Simulation summary

## PdAuAgIn (I-4m2), Pt_Pd defect, substitution level 1/8
MACE-MPA-0 (machine-learned potential) results
substitution energy: 0.23 eV

## AuSn4Sb3 (Pmn21), Li substituting for Sn (site 1 of 3), 1 in 16
MACE-MPA-0 (machine-learned potential) results
substitution energy: -0.82 eV